Calculated properties

crystal, case, functional, minimum Sn–S distance [Å]
one tin atom on an unsupported 1H-phase TaS2 monolayer with one sulfur vacancy on the upper side, where it lands from above, rev-vdW-DF2, 2.81